Al3Co6NbTi2 [Pmm2], Ta dopant on a Ti site (next to 4 Al and 8 Co), substitution level 1/8
functional: r2SCAN meta-GGA
lattice parameter along the a axis: 3.755 Å
cell length b: 3.911 Å
c: 10.25 Å
average bond length at the dopant site (12 nearest neighbors): 2.583 Å
relative change in mean atomic volume: 0.587 %